We ran SevenNet-0+D3(BJ) (machine-learned potential) on the neutral point defect V_Ga (site 4 of 7) in rhombohedral AlGa7As7Sb (space group R3m, No. 160) (48-atom host supercell, chemical potentials taken from the elemental phases) and found that its defect formation energy is 2.27 eV. We ran PET-MAD-S 1.6 (machine-learned potential) on tetragonal Ag2Mg4Sr (space group P4_2/mnm, No. 136) and found that its elastic stiffness constant C44 is 29.88 GPa, its Poisson's ratio from the Hill-averaged bulk and shear moduli is 0.287, its vL (polycrystal) is 4.217 km/s, its transverse elastic wave velocity in the polycrystal is 2.305 km/s and its elastic Debye temperature θD is 266.4 K.